DFT results

With HSE, we obtain for interstitial C near the interface of SiO2 on the polar faces of 4H-SiC (2.4 Å into the 4H-SiC from interface 2, the C face, (000-1), of 4H-SiC against SiO2, bonded to 2 C at charge +2, bonded to 2 C + 2 Si at charge -2) (remark: one site in one model; one charge is only metastable; this method missed its lab check) a trap energy E_T − E_V for the -1/-2 transition, with E_V of 4H-SiC of 3.27 eV, a depth of the -1/-2 charge transition level below the conduction band edge of 4H-SiC of -0.14 eV, a (-1/-2) charge transition level above the VBM of amorphous SiO2 of 5.66 eV and a depth of the (-1/-2) defect level below the conduction band edge of amorphous SiO2 of 1.82 eV.
Calculations on a V_O centre in the near-interface region of the Al2O3/4H-SiC(0001) system (4H-SiC(000-1)/a-Al2O3, C face, interface 2, 5.3 Å into a-Al2O3, site coordinated by 3 Al) with TASK (remark: one site in one model; a metastable level in HSE06; not converged with the cell's size; the same calculation in HSE06 missed its lab check) yield a trap energy E_T − E_V for the +1/0 transition, with E_V of 4H-SiC of 1.72 eV.